Calculated properties

## KTlInBr3 (potassium thallium indium bromide) (space group Imm2)
r2SCAN results
V/N: 36.7 Å³/atom

## Ta2MoN3 (tantalum molybdenum nitride) (space group P-62c)
HSE03+SOC results
V/N: 11.1 Å³/atom